Simulation summary

formula  space group  functional  net moment [μB per atom]
tetragonal Li2CuNbS4  #111  r²SCAN  0.00
orthorhombic Cs2S3  #36  r²SCAN+rVV10  0.00
Mg3TiN3F  R3m  r²SCAN  0.00
NaLiAuIn  F-43m  r²SCAN  0.00
monoclinic Ti(N3)Cl3  #8  r²SCAN+rVV10  0.00
K2TiNiAs2  P-4m2  r²SCAN+rVV10  0.00
hexagonal NaIrS2  #194  r²SCAN+rVV10  0.00
monoclinic TlHS  #4  HSE06+D3  0.00
ScZr  P4/mmm  GGA-PBEsol  0.00
tetragonal TlS  #140  r²SCAN  0.00
monoclinic SrCuTeF  #11  r²SCAN  0.00
orthorhombic ScHf2Os3Si3  #38  r²SCAN+rVV10  0.00
tetragonal LiGaGeSe4  #82  r²SCAN+rVV10  0.00
hexagonal RbAgTe  #194  r²SCAN+rVV10  0.00
InSnTe2  R-3m  r²SCAN  0.00
NaCl-type MgSe  -  r²SCAN+rVV10  0.00